Simulation summary

r²SCAN gives Sr₂RhAu₃Ge₄ (P-4m2, No. 115) a Sr 4d projected DOS at the Fermi level (states/eV per Sr atom) of 0.37, a Rh 4d projected DOS at the Fermi level (states/eV per Rh atom) of 0.95, an Au 5d projected DOS at the Fermi level (states/eV per Au atom) of 0.13, a Ge 4s projected DOS at the Fermi level (states/eV per Ge atom) of 0.075 and a Ge 4p projected DOS at the Fermi level (states/eV per Ge atom) of 0.45.

r²SCAN predicts that NiRh₂S₂ (Ibam, No. 72) has a Ni 3d projected DOS at the Fermi level (states/eV per Ni atom) of 0.26, a Rh 4d projected DOS at the Fermi level (states/eV per Rh atom) of 0.29 and a S 3p projected DOS at the Fermi level (states/eV per S atom) of 0.13.

r²SCAN gives V₅W₅Mo₂ (C2/m, No. 12) a V 3d projected DOS at the Fermi level (states/eV per V atom) of 0.75, a W 5d projected DOS at the Fermi level (states/eV per W atom) of 0.31 and a Mo 4d projected DOS at the Fermi level (states/eV per Mo atom) of 0.32.

r²SCAN gives Mn₄Pd₅Pt₄ (I4/m, No. 87) a Mn 3d projected DOS at the Fermi level (states/eV per Mn atom) of 0.19, a Pd 4d projected DOS at the Fermi level (states/eV per Pd atom) of 0.58 and a Pt 5d projected DOS at the Fermi level (states/eV per Pt atom) of 0.66.

r²SCAN+rVV10 predicts that KMnP₂Se₇ (P1, No. 1) has a Mn 3d projected DOS at the Fermi level (states/eV per Mn atom) of 0.24, a P 3p projected DOS at the Fermi level (states/eV per P atom) of 0.009 and a Se 4p projected DOS at the Fermi level (states/eV per Se atom) of 0.10.

r²SCAN predicts that SrRh₄Si₄ (P4₂/nmc, No. 137) has a Sr 4d projected DOS at the Fermi level (states/eV per Sr atom) of 0.38, a Rh 4d projected DOS at the Fermi level (states/eV per Rh atom) of 0.49 and a Si 3p projected DOS at the Fermi level (states/eV per Si atom) of 0.29.

r²SCAN+rVV10 predicts that La₆SiSb₂S₃ (C2/m, No. 12) has a La 5d projected DOS at the Fermi level (states/eV per La atom) of 0.53, a La 4f projected DOS at the Fermi level (states/eV per La atom) of 0.083, a Si 3p projected DOS at the Fermi level (states/eV per Si atom) of 0.15, a Sb 5s projected DOS at the Fermi level (states/eV per Sb atom) of 0.001, a Sb 5p projected DOS at the Fermi level (states/eV per Sb atom) of 0.10 and a S 3p projected DOS at the Fermi level (states/eV per S atom) of 0.048.

r²SCAN predicts that Zr₈Fe₂Zn (C2/m, No. 12) has a Zr 4d projected DOS at the Fermi level (states/eV per Zr atom) of 0.80, a Fe 3d projected DOS at the Fermi level (states/eV per Fe atom) of 0.61 and a Zn 3d projected DOS at the Fermi level (states/eV per Zn atom) of 0.016.

r²SCAN gives Ti2Au2In (P4/mbm) a Ti 3d projected DOS at the Fermi level (states/eV per Ti atom) of 0.69, an Au 5d projected DOS at the Fermi level (states/eV per Au atom) of 0.064, an In 5s projected DOS at the Fermi level (states/eV per In atom) of 0.028 and an In 5p projected DOS at the Fermi level (states/eV per In atom) of 0.11.

r²SCAN+rVV10 gives Y₆Sb₂TeSe₃ (C2/m, No. 12) an Y 4d projected DOS at the Fermi level (states/eV per Y atom) of 0.58, a Sb 5s projected DOS at the Fermi level (states/eV per Sb atom) of 0.003, a Sb 5p projected DOS at the Fermi level (states/eV per Sb atom) of 0.10, a Te 5s projected DOS at the Fermi level (states/eV per Te atom) of 0.005, a Te 5p projected DOS at the Fermi level (states/eV per Te atom) of 0.067 and a Se 4p projected DOS at the Fermi level (states/eV per Se atom) of 0.046.

r²SCAN predicts that C15 LaRh2 (Fd-3m) has a La 5d projected DOS at the Fermi level (states/eV per La atom) of 0.21, a La 4f projected DOS at the Fermi level (states/eV per La atom) of 0.033 and a Rh 4d projected DOS at the Fermi level (states/eV per Rh atom) of 0.44.

r²SCAN predicts that Ti₂MoCo (P4/mmm, No. 123) has a Ti 3d projected DOS at the Fermi level (states/eV per Ti atom) of 0.65, a Mo 4d projected DOS at the Fermi level (states/eV per Mo atom) of 1.01 and a Co 3d projected DOS at the Fermi level (states/eV per Co atom) of 0.36.

r²SCAN predicts that SrZrPt (P4/nmm, No. 129) has a Sr 4d projected DOS at the Fermi level (states/eV per Sr atom) of 0.66, a Zr 4d projected DOS at the Fermi level (states/eV per Zr atom) of 1.02 and a Pt 5d projected DOS at the Fermi level (states/eV per Pt atom) of 0.13.

r²SCAN predicts that Hf₂TaNi (P4/mmm, No. 123) has a Hf 5d projected DOS at the Fermi level (states/eV per Hf atom) of 0.69, a Ta 5d projected DOS at the Fermi level (states/eV per Ta atom) of 0.51 and a Ni 3d projected DOS at the Fermi level (states/eV per Ni atom) of 0.31.

r²SCAN gives TaCo₃Ga₂ (P-3m1, No. 164) a Ta 5d projected DOS at the Fermi level (states/eV per Ta atom) of 0.37, a Co 3d projected DOS at the Fermi level (states/eV per Co atom) of 0.22, a Ga 4s projected DOS at the Fermi level (states/eV per Ga atom) of 0.006 and a Ga 4p projected DOS at the Fermi level (states/eV per Ga atom) of 0.071.

r²SCAN gives Y₃Pd₃Al₈ (Immm, No. 71) an Y 4d projected DOS at the Fermi level (states/eV per Y atom) of 0.68, a Pd 4d projected DOS at the Fermi level (states/eV per Pd atom) of 0.15 and an Al 3p projected DOS at the Fermi level (states/eV per Al atom) of 0.22.

r²SCAN predicts that Cu₄ScS₄ (I-42m, No. 121) has a Cu 3d projected DOS at the Fermi level (states/eV per Cu atom) of 0.68, a Sc 3d projected DOS at the Fermi level (states/eV per Sc atom) of 0.38 and a S 3p projected DOS at the Fermi level (states/eV per S atom) of 0.61.

r²SCAN gives Zr₈NS₂ (C2/m, No. 12) a Zr 4d projected DOS at the Fermi level (states/eV per Zr atom) of 0.99, a N 2p projected DOS at the Fermi level (states/eV per N atom) of 0.077 and a S 3p projected DOS at the Fermi level (states/eV per S atom) of 0.15.

r²SCAN gives TiFeRhIn (F-43m, No. 216) a Ti 3d projected DOS at the Fermi level (states/eV per Ti atom) of 0.45, a Fe 3d projected DOS at the Fermi level (states/eV per Fe atom) of 1.33, a Rh 4d projected DOS at the Fermi level (states/eV per Rh atom) of 0.35, an In 5s projected DOS at the Fermi level (states/eV per In atom) of 0.018 and an In 5p projected DOS at the Fermi level (states/eV per In atom) of 0.15.

r²SCAN gives Pd9InAl2 (P4/mmm) a Pd 4d projected DOS at the Fermi level (states/eV per Pd atom) of 0.76, an In 5s projected DOS at the Fermi level (states/eV per In atom) of 0.16, an In 5p projected DOS at the Fermi level (states/eV per In atom) of 0.15 and an Al 3p projected DOS at the Fermi level (states/eV per Al atom) of 0.13.

r²SCAN gives CuAuSb₂ (Amm2, No. 38) a Cu 3d projected DOS at the Fermi level (states/eV per Cu atom) of 0.10, an Au 5d projected DOS at the Fermi level (states/eV per Au atom) of 0.089, a Sb 5s projected DOS at the Fermi level (states/eV per Sb atom) of 0.036 and a Sb 5p projected DOS at the Fermi level (states/eV per Sb atom) of 0.39.

r²SCAN+rVV10 predicts that La₅SiTe₄ (I4/m, No. 87) has a La 5d projected DOS at the Fermi level (states/eV per La atom) of 0.80, a La 4f projected DOS at the Fermi level (states/eV per La atom) of 0.14, a Si 3p projected DOS at the Fermi level (states/eV per Si atom) of 0.13, a Te 5s projected DOS at the Fermi level (states/eV per Te atom) of 0.004 and a Te 5p projected DOS at the Fermi level (states/eV per Te atom) of 0.067.

r²SCAN predicts that GeV4Se8 (Imm2) has a Ge 4s projected DOS at the Fermi level (states/eV per Ge atom) of 0.10, a Ge 4p projected DOS at the Fermi level (states/eV per Ge atom) of 0.084, a V 3d projected DOS at the Fermi level (states/eV per V atom) of 1.00 and a Se 4p projected DOS at the Fermi level (states/eV per Se atom) of 0.098.

r²SCAN predicts that Hf₄NbRu₅ (P4/mmm, No. 123) has a Hf 5d projected DOS at the Fermi level (states/eV per Hf atom) of 0.17, a Nb 4d projected DOS at the Fermi level (states/eV per Nb atom) of 1.00 and a Ru 4d projected DOS at the Fermi level (states/eV per Ru atom) of 0.42.

r²SCAN gives Sc₄Mg₃Cu (P4/mmm, No. 123) a Sc 3d projected DOS at the Fermi level (states/eV per Sc atom) of 1.12 and a Cu 3d projected DOS at the Fermi level (states/eV per Cu atom) of 0.16.

r²SCAN+rVV10 predicts that KBaAg₂Te₄ (I4mm, No. 107) has an Ag 4d projected DOS at the Fermi level (states/eV per Ag atom) of 0.10, a Ba 5d projected DOS at the Fermi level (states/eV per Ba atom) of 0.045, a Te 5s projected DOS at the Fermi level (states/eV per Te atom) of 0.010 and a Te 5p projected DOS at the Fermi level (states/eV per Te atom) of 0.39.

r²SCAN+rVV10 gives CrNbSe₅ (P2₁/m, No. 11) a Cr 3d projected DOS at the Fermi level (states/eV per Cr atom) of 0.21, a Nb 4d projected DOS at the Fermi level (states/eV per Nb atom) of 0.44 and a Se 4p projected DOS at the Fermi level (states/eV per Se atom) of 0.18.

r²SCAN predicts that Ba₂CaMg₁₆ (R3m, No. 160) has a Ba 5d projected DOS at the Fermi level (states/eV per Ba atom) of 1.24 and a Ca 3d projected DOS at the Fermi level (states/eV per Ca atom) of 0.61.

r²SCAN+rVV10 gives La2GeSb (Cmcm) a La 5d projected DOS at the Fermi level (states/eV per La atom) of 0.67, a La 4f projected DOS at the Fermi level (states/eV per La atom) of 0.059, a Ge 4s projected DOS at the Fermi level (states/eV per Ge atom) of 0.023, a Ge 4p projected DOS at the Fermi level (states/eV per Ge atom) of 0.34, a Sb 5s projected DOS at the Fermi level (states/eV per Sb atom) of 0.002 and a Sb 5p projected DOS at the Fermi level (states/eV per Sb atom) of 0.077.

r²SCAN+rVV10 gives Ca₂InBi₆ (C2/m, No. 12) a Ca 3d projected DOS at the Fermi level (states/eV per Ca atom) of 0.27, an In 5s projected DOS at the Fermi level (states/eV per In atom) of 0.15, an In 5p projected DOS at the Fermi level (states/eV per In atom) of 0.17, a Bi 6s projected DOS at the Fermi level (states/eV per Bi atom) of 0.026 and a Bi 6p projected DOS at the Fermi level (states/eV per Bi atom) of 0.45.

r²SCAN predicts that Sc2GeTe (P63/mmc) has a Sc 3d projected DOS at the Fermi level (states/eV per Sc atom) of 0.21, a Ge 4s projected DOS at the Fermi level (states/eV per Ge atom) of 0.00, a Ge 4p projected DOS at the Fermi level (states/eV per Ge atom) of 0.089, a Te 5s projected DOS at the Fermi level (states/eV per Te atom) of 0.00 and a Te 5p projected DOS at the Fermi level (states/eV per Te atom) of 0.061.

r²SCAN gives Ba₂Pt₄InSn (P-3m1, No. 164) a Ba 5d projected DOS at the Fermi level (states/eV per Ba atom) of 0.28, a Pt 5d projected DOS at the Fermi level (states/eV per Pt atom) of 0.25, an In 5s projected DOS at the Fermi level (states/eV per In atom) of 0.068, an In 5p projected DOS at the Fermi level (states/eV per In atom) of 0.47, a Sn 5s projected DOS at the Fermi level (states/eV per Sn atom) of 0.044 and a Sn 5p projected DOS at the Fermi level (states/eV per Sn atom) of 0.52.